Simulation summary

| Compound | Space group | System | Theory | Remark | Result |
|---|---|---|---|---|---|
| 1H-MoSe<sub>2</sub> monolayer, free-standing, with one top-side Se point vacancy and one Hf atom | - | - | r2SCAN+rVV10 | this method missed its lab check; the highest hop lies on one face, not in the crossing | energy relative to the free atom (at the transition state for passing through) -2.73 eV; energy relative to bulk Hf (at the transition state for passing through) 3.95 eV; energy relative to an adatom on the pristine sheet (at the transition state for passing through) -0.41 eV |
| wz-AlN:Y (25 at.% of cations) with Y in unbroken [0001] columns | - | homogeneous ferroelectric switching via the layered hexagonal (h-BN-like) state, Al<sub>36</sub>Y<sub>12</sub>N<sub>48</sub> supercell, zero external stress | HSE06 on r2SCAN+rVV10 geometries | - | calculated band gap (at the transition state) 2.46 eV |
| hexagonal La2O3 | P-3m1 | Al on La's site, charge +1, spin 1/2, about Cs symmetry, nucleus: La with 7 O at 2.32 to 2.67 Å, 2.67 Å from the atom with the most spin | PBEsol on HSE06 geometries | - | net spin on the atom (in its Voronoi cell) 0.011 electrons |
| reduced-density amorphous InGaZnO<sub>4</sub> (ρ = 5.24 g cm⁻³) | - | O atom (bonded to 2 In and 1 Ga; 2.65 Å from the defect) at an O vacancy holding one H (charge -1; as H on metal; the missing O was bonded to 1 In and 2 Zn; nearest metals Zn at 1.9 Å, In at 2.4 Å, Zn at 2.8 Å, Ga at 3.2 Å and Ga at 3.4 Å) | HSE06 on r2SCAN geometries | such values missed their lab check; a learned potential made the glass; metals trap two of the electrons, and in HSE06 such forms are almost never as stable as charge +1 | quadrupole coupling C_Q of ¹⁷O 3.16 MHz |
| normal-density SiO<sub>2</sub> continuous random network generated by bond switching | - | one CO molecule, site of lowest insertion energy in one supercell, nearest atom of the unperturbed glass 2.78 Å from its center, tightest contact C–O 2.89 Å | r2SCAN on r2SCAN+rVV10 geometries | not checked against measurements; the glass is a bond-switching model | solution energy (from the free gas, negative if bound) -0.07 eV |
| bare (111)-oriented rhodium surface | - | O atom (in O3Ru; bonded to Ru) of reacted RuO4 (split into O3Ru (on Rh) and O (on Rh)), coverage 1.01 × 10¹⁴ cm⁻² | r2SCAN ΔSCF on r2SCAN+rVV10 geometries | its lab check passed, but had no case like this; other products may be lower | core-level O 1s binding energy (from the Fermi level, calibrated to one measured line) 529.25 eV |
| the first transition state in the aqueous cleavage of the Ge-O bond of GeCl2(OH)-OGeH3 (a cluster model of GeO2) by OH⁻ | - | 3 further explicit waters, etchant at 1 mol/L, associative path; at this point: Ge-O forms and 2 H transfers | ωB97M-V/SMD//B3LYP-D4 | - | Ge-O Wiberg bond order (bond to the leaving group) 0.77; intrinsic atomic orbital charge on the central Ge 1.41 e; intrinsic atomic orbital charge on the leaving O -0.94 e; Ge-O Wiberg bond order (forming bond) 0.28 |
| HexSH adsorbed on bare TiN(100) | - | not dissociated, surface concentration 0.86E14 cm-2 | rev-vdW-DF2 | the same calculation in r2SCAN+rVV10 missed its lab check | adsorption energy (negative if bound) -1.13 eV |
| adsorbed SiCl<sub>3</sub>N(CH<sub>3</sub>)<sub>2</sub> on Si-terminated NiSi<sub>2</sub>(111) | - | - | detailed balance with unit sticking on rev-vdW-DF2 | this method missed its lab check on binding energies | log10 of the desorption rate constant in s⁻¹ (200 °C) 11.6; log10 of the desorption rate constant in s⁻¹ (300 °C) 12.6; log10 of the desorption rate constant in s⁻¹ (400 °C) 13.2 |
| O-transfer step from adsorbed OSiO to the Ru(0001) surface, OSiO* → SiO* + O* | - | - | RPBE//rev-vdW-DF2 | not checked against measurements | reaction energy (each species adsorbed separately) -0.05 eV |
| monoclinic hafnium dioxide | - | interstitial B atom, total spin moment of 0 μB in the +3 charge state and 1 μB in the +2 charge state, with a metastable structure in the +2 charge state | DD-r2SCAN | one charge is never the lowest (negative U); from an extrapolated curve; such barriers missed their lab check, and real ones can be far lower | classical capture barrier from the configuration-coordinate curves (electron capture at charge +3) 0.00 eV; Marcus capture barrier (electron capture at charge +3) 0.00 eV |
| adsorbed HN(CH<sub>3</sub>)<sub>2</sub> on silicon-terminated MoSi<sub>2</sub>(10-11) (hexagonal polymorph) | - | - | r2SCAN+rVV10//rev-vdW-DF2 | the same calculation in rev-vdW-DF2 missed its lab check on binding energies | harmonic free energy of adsorption at 10 Pa (200 °C) -0.06 eV; harmonic free energy of adsorption at 10 Pa (300 °C) 0.19 eV; harmonic free energy of adsorption at 10 Pa (400 °C) 0.45 eV |
| polar orthorhombic (Pca21) HfO2 with uncompensated vacancies on 1.56% of the O sites | - | (001) film at 0% biaxial strain, Hf32O63 cell, single domain, axis 1 the long one and 3 along the polarization as counted from fluorite | LDA | not checked against measurements | piezoelectric constant e33 -1.60 C/m²; piezoelectric constant e31 -1.20 C/m²; piezoelectric constant e32 -1.35 C/m²; piezoelectric constant e15 -0.15 C/m²; piezoelectric constant e24 0.71 C/m² |
| gaseous MoCpMe(CO)3 | - | name: tricarbonyl(cyclopentadienyl)(methyl)molybdenum | binary-encounter-Bethe (BEB) theory on Hartree-Fock orbitals with an ωB97M-V threshold | not checked against measurements; Hartree-Fock's electronic state may differ from DFT's | total electron-impact ionization cross section at 8 eV 0.0659 Å²; total electron-impact ionization cross section at 10 eV 0.654 Å²; total electron-impact ionization cross section at 12 eV 2.00 Å²; total electron-impact ionization cross section at 15 eV 4.00 Å²; total electron-impact ionization cross section at 20 eV 8.60 Å²; total electron-impact ionization cross section at 30 eV 16.6 Å² |
| the reaction TiBr4* + AlH2* → AlH2Br* + TiBr3* on Al-terminated γ-TiAl(110) | - | - | RPBE//rev-vdW-DF2 | - | activation barrier from the separately adsorbed reactants 0.31 eV |
| non-crystalline Ga-Zn oxide of metal composition Ga:Zn = 1:2 | - | Zn atom (bonded to 4 O; 3.54 Å from the defect) at interstitial H (charge -1; as H on metal; nearest metals Zn at 1.7 Å, Zn at 1.7 Å, Zn at 2.8 Å, Ga at 2.8 Å and Zn at 3.1 Å) | r2SCAN | not checked against measurements; a learned potential made the glass; usually not the lowest form at this charge; without the cell's charged background, about 0.2 eV higher per unit of positive charge; with the core hole its sign may differ | initial-state Zn 1s binding-energy shift (relative to its element's mean in the defect-free film) 0.06 eV; initial-state Zn 1s binding-energy shift (relative to the same atom without the defect) 0.05 eV |